{"formula": "monoclinic titanium zirconium niobium silicide (Ti2ZrNbSi8)", "sg": "Cm", "xc": "PBE", "density of states within about 0.4 eV of the Fermi energy [states/eV per atom]": 0.345}
{"formula": "trigonal ZrHfSe2Te2", "sg": "P-3m1", "case": "Ti dopant on a Hf site (TiHf), 1 of 4 replaced", "xc": "rev-vdW-DF2", "remark": "doubtful", "density of states within about 0.4 eV of the Fermi energy [states/eV per atom]": 0.294}
{"formula": "Zr2PtZn", "sg": "P4mm", "case": "Al substituting for Zn, 25% Al", "xc": "PBE", "density of states within about 0.4 eV of the Fermi energy [states/eV per atom]": 0.589}
{"formula": "monoclinic Ag-Cu-Sn compound Ag5CuSn2", "sg": "P2_1/m", "xc": "LDA", "remark": "doubtful", "density of states within about 0.4 eV of the Fermi energy [states/eV per atom]": 0.230}
{"formula": "orthorhombic Ni-Rh-Cu-Al compound NiRhCuAl", "sg": "Pmm2", "xc": "RPBE", "density of states within about 0.4 eV of the Fermi energy [states/eV per atom]": 0.785}
{"formula": "tetragonal Cu2Pt2TeS3", "sg": "I4/mmm", "xc": "PBEsol", "density of states within about 0.4 eV of the Fermi energy [states/eV per atom]": 0.514}
{"formula": "monoclinic Au-Cu-Sn compound Au3Cu5Sn8", "sg": "P2/m", "case": "Ga dopant on a Sn site (GaSn) (site 3 of 4), with 12.5% gallium", "xc": "LAK", "density of states within about 0.4 eV of the Fermi energy [states/eV per atom]": 0.314}
{"formula": "trigonal titanium tungsten aluminum carbide (Ti3W3Al2C4)", "sg": "P-3m1", "xc": "r2SCAN", "density of states within about 0.4 eV of the Fermi energy [states/eV per atom]": 0.330}
{"formula": "trigonal Bi4SeS", "sg": "P-3m1", "case": "neutral Bi vacancy defect (VBi) (next to 3 Bi and 3 S), 36-atom supercell", "xc": "vdW-DF2", "density of states within about 0.4 eV of the Fermi energy [states/eV per atom]": 0.414}
{"formula": "TiNbGeSi3", "sg": "C222", "xc": "PBE", "density of states within about 0.4 eV of the Fermi energy [states/eV per atom]": 0.292}
{"formula": "tetragonal molybdenum germanide (Mo5Ge3)", "sg": "I4/mcm", "case": "As dopant on a Ge site (AsGe) (next to 2 Ge and 8 Mo), with 16.7% arsenic", "xc": "PBE", "density of states within about 0.4 eV of the Fermi energy [states/eV per atom]": 0.738}
{"formula": "orthorhombic titanium tungsten hafnium silicide (TiW2HfSi4)", "sg": "Pmm2", "case": "neutral antisite Ti on the W sublattice (TiW) (site 1 of 2), 32-atom supercell", "xc": "rSCAN", "density of states within about 0.4 eV of the Fermi energy [states/eV per atom]": 0.472}